DFT results

transition-state theory on r2SCAN+rVV10 run on hydroxylated α-cristobalite SiO2(101) with 4.9 single silanols per nm², reaction O-Hf(NEtMe)3* + MeOH → O-Hf(NEtMe)2(OMe)* + HNEtMe (co-reactant's ligand exchange; following O-H* + Hf(NEtMe)4 → O-Hf(NEtMe)3* + HNEtMe; the grafted Hf is bonded to one O and one OH of the surface), 1.63 nm² simulation cell (remark: this method missed its lab check on barriers; a barrierless path may exist; the products lie above the transition state) finished: log10 of the rate constant of crossing the barrier in s⁻¹ (from the adsorbed state, 100 °C) = 11.2, log10 of the rate constant of crossing the barrier in s⁻¹ (from the adsorbed state, 200 °C) = 11.6, log10 of the rate constant of crossing the barrier in s⁻¹ (from the adsorbed state, 300 °C) = 11.8, log10 of the rate constant of crossing the barrier in s⁻¹ (from the adsorbed state, 400 °C) = 12.0
transition-state theory on rev-vdW-DF2//r2SCAN+rVV10 run on (2×1) Si(100) with Cl on every dimer atom, one each, etch step (*Si)2SiCl2 + Cl(g) → (*Si)SiCl3 + *Si• (Cl• breaking the Si-Si back bond; once the site has reacted with 1 Cl2), in-plane supercell area: 1.18 nm2 (remark: r2SCAN+rVV10 missed its lab check on barriers; includes the strain of a crowded layer; semilocal DFT tends to lower or remove radicals' barriers; the path was followed in a higher electronic state; the saddle may be that of another motion) finished: log10 of the rate constant of crossing the barrier in s⁻¹ (from the adsorbed state, 25 °C) = 10.0, log10 of the rate constant of crossing the barrier in s⁻¹ (from the adsorbed state, 250 °C) = 10.9, log10 of the rate constant of crossing the barrier in s⁻¹ (from the adsorbed state, 600 °C) = 11.4
transition-state theory on ωB97M-V//r2SCAN+rVV10 run on Cl-covered Si(001)-2×1, reaction P(SiH3)3(g) + Cl* → P(SiH3)2* + SiH3Cl(g) (exchange with a surface group; the two bonds swap partners) at a surface Ge atom next to Ge, 2.36 nm² cell (remark: not checked against measurements) finished: log10 of the rate constant of crossing the barrier in s⁻¹ (from the adsorbed state, 800 °C) = 5.4, log10 of the rate constant of crossing the barrier in s⁻¹ (from the adsorbed state, 1000 °C) = 6.1